First-principles data

(0 1 0) monoclinic Mg2AgInSe4 surface in Cm, monoclinic, d_slab = 8.5 Å; HISS; computed minimum direct energy gap 2.601 eV